[mBEEF] VAg₂BaSe₂S₂ in No. 5 (remark: doubtful: it includes the strain energy of another functional's geometry): energy relative to the composition-weighted average of BaAg₂VS₄ and BaAg₂VSe₄ in their I222 forms = 4.446 meV/atom